{"compound": "HfO₂ (monoclinic, (001) orientation) on SiO₂ (amorphous)", "system": "Hf atom (bonded to 5 O at 1.95 to 2.12 Å; 2.1 Å from the defect's centre; 1.7 Å into the monoclinic HfO2 from the interface) at an O vacancy (charge +2; 0.8 Å into the monoclinic HfO2 from the interface) in a stack", "method": "HSE06 hybrid DFT", "remark": "one small model of the interface", "Hf IAO charge (ground state) [e]": 1.56}
{"compound": "HfO₂-on-SiO₂ dielectric stack on the (110) surface of silicon", "system": "Hf atom (bonded to 6 O at 2.03 to 2.27 Å; 2.2 Å from the defect's centre; 3.2 Å into the amorphous HfO2 from the SiO2/HfO2 interface nearest the channel's upper face) at an O vacancy (charge +2; 2.9 Å into the amorphous HfO2 from the SiO2/HfO2 interface nearest the channel's upper face) in a stack", "method": "HSE06 hybrid DFT", "remark": "one small model of the interface; atoms move off their sites; the defect has rebonded away from its first site", "Hf IAO charge (ground state) [e]": 1.54}